Calculated properties

carborundum (Cm), Sb at the Si position (Sb_Si) (site 4 of 6), dopant: Sb, 16.7% | MS2 | calculated energy separation between the highest filled and lowest empty states: 0.000 eV
GeSi2 (P3m1), Ga at the Ge position (Ga_Ge) (next to 3 Ge and 1 Si), 1 out of 12 | DFT (LDA) | calculated energy separation between the highest filled and lowest empty states: 0.000 eV
ordered Hf0.6Zr0.4Se2 (P-3m1), P at the Se position (P_Se) (site 1 of 5), 1 out of 30 | r2SCAN+D3(BJ) | calculated energy separation between the highest filled and lowest empty states: 0.000 eV
BiSbSeTe2 (P1), Pb at the Bi position (Pb_Bi) (next to 1 Se and 5 Te), 1 out of 6 | PBE+D3 | calculated energy separation between the highest filled and lowest empty states: 0.000 eV
MgTiGeO5 (Amm2), Au substituting for Mg (site 2 of 2), 1 in 6 | PBE0 | calculated energy separation between the highest filled and lowest empty states: 2.624 eV | total spin magnetic moment of the cell: 1 Bohr magnetons | largest atomic spin magnetic moment: 0.492 Bohr magnetons
WMoS4 (P-6m2), neutral Mo interstitial, 24-atom cell | B3LYP | calculated energy separation between the highest filled and lowest empty states: 0.000 eV
ordered CdSe0.5Te0.5 (P3m1) | DFT-PBE | calculated energy separation between the highest filled and lowest empty states: 0.140 eV
W3MoS8 (Pmm2), neutral W vacancy (site 3 of 3), 24-atom cell | DFT-HSE06 | calculated energy separation between the highest filled and lowest empty states: 0.109 eV
NaCdSb (Pnma), neutral Cd vacancy (V_Cd), 24-atom supercell | DFT-PBEsol | calculated energy separation between the highest filled and lowest empty states: 0.000 eV
ordered GaAs0.8Sb0.2 (Cm), Te at the As position (Te_As) (site 3 of 4), 1 out of 12 | DFT-PBEsol | calculated energy separation between the highest filled and lowest empty states: 0.000 eV
In3GaP2As2 (Pm) | DFT-PBE | calculated energy separation between the highest filled and lowest empty states: 0.023 eV
ordered Ge0.0625Si0.9375 (Amm2), neutral Si vacancy (V_Si) (site 7 of 8), 32-atom supercell | AM05 | calculated energy separation between the highest filled and lowest empty states: 0.000 eV
ordered Sn0.5Ge0.5S0.5Se0.5 (R3m) | TPSS | calculated energy separation between the highest filled and lowest empty states: 0.160 eV
ordered W0.5Mo0.5SSe (P-6m2), neutral Mo vacancy (V_Mo), 24-atom supercell | rev-vdW-DF2 (remark: doubtful: the moment doesn't fit the electron count, so bands are partly filled on this k-mesh) | calculated energy separation between the highest filled and lowest empty states: 0.000 eV
Pb3Sn2S5 (C2/m), As at the S position (As_S) (site 2 of 3), 1 out of 15 | DFT-PBEsol | calculated energy separation between the highest filled and lowest empty states: 0.000 eV
GeSi4 (R3m), neutral Ge vacancy (site 1 of 2), 30-atom cell | DFT-PBE | calculated energy separation between the highest filled and lowest empty states: 0.000 eV
ordered Si0.5Ge0.25Sn0.25 (P-4m2), neutral Si vacancy (V_Si), 32-atom supercell | DFT-PBEsol | calculated energy separation between the highest filled and lowest empty states: 0.000 eV
W2S3Se (P3m1), P substituting for S (site 1 of 3), 16.7% P | HSE03 (remark: doubtful: the step to a band edge, which was taken from another method's bands, may not hold here) | calculated energy separation between the highest filled and lowest empty states: 0.000 eV
In3GaSe2S2 (P3m1), Ge substituting for In (next to 1 Ga and 3 S), 16.7% Ge | HSE03 (remark: doubtful: the step to a band edge, which was taken from another method's bands, may not hold here) | calculated energy separation between the highest filled and lowest empty states: 0.000 eV
ordered CuIn0.5Ga0.5O2 (P-3m1), Ge at the In position (Ge_In), 1 out of 4 | PBE+D3(BJ) | calculated energy separation between the highest filled and lowest empty states: 0.000 eV
SnGe3Si3 (Imm2) | DFT (LDA) | calculated energy separation between the highest filled and lowest empty states: 0.185 eV
Mo2S3Se (P3m1), Sb substituting for S (site 2 of 3), 16.7% Sb | MS2 | calculated energy separation between the highest filled and lowest empty states: 0.000 eV
TlGaPAs (R3m) | DFT-PBEsol | calculated energy separation between the highest filled and lowest empty states: 0.000 eV
ordered Cd0.5Zn0.5O (P3m1), Sn at the Cd position (Sn_Cd) (site 2 of 3), dopant: Sn, 16.7% | DFT-PBEsol | calculated energy separation between the highest filled and lowest empty states: 0.000 eV